| crystal | symmetry | system | functional | result |
|---|---|---|---|---|
| tetragonal Sr2TiPd3As4 | P-4m2, No. 115 | neutral antisite Pd on the Ti sublattice (Pd_Ti), 40-atom cell | HSE06 | average DOS within approximately ±0.4 eV of the Fermi level 0.299 states/eV per atom |
| cubic Hf2Co6B | Fm-3m, No. 225 | - | N12 | average DOS within approximately ±0.2 eV of the Fermi level 0.701 states/eV per atom; degree of spin polarisation around E_F -16.87 %; largest on-site spin moment 0.490 μ_B |
| Sc2Sb2S3Se3 | R3m | N substituting for S (site 1 of 3), 1 in 12 | HSE06+D3(BJ) | calculated largest gap near E_F 1.212 eV; calculated gap between the highest occupied and lowest unoccupied levels 0.000 eV |
| monoclinic WSSe | Pm, No. 6 | - | r2SCAN+D3(BJ) | electron effective mass m* 0.53 m0 |
| A15 Ti3Au | - | Ag incorporated on the Ti sublattice (Ag_Ti), 1 in 24 | PBEsol | substitutional energy 1.1 eV |
| tetragonal Co2HfSi2 | I4/mmm, No. 139 | Re incorporated on the Si sublattice (Re_Si), 1 in 10 | LDA | average DOS within approximately ±0.4 eV of the Fermi level 0.653 states/eV per atom |
| Ga4Al5InP4Sb6 | Cm | - | r2SCAN | electron effective mass m* 0.20 m0 |
| hexagonal WMoIr3Co3 | P-6m2, No. 187 | - | HSE06 | average DOS within approximately ±0.4 eV of the Fermi level 0.353 states/eV per atom; degree of spin polarisation around E_F -11.26 %; largest on-site spin moment 1.841 μ_B |